First-principles data

Crystal	Symmetry	System	Functional	Band gap in RPBE [eV]
CdInNi₃S₂	R3̄m	compare: mixture	RPBE	0.00
AlAsO4	I41md	compare: structure	RPBE	0.64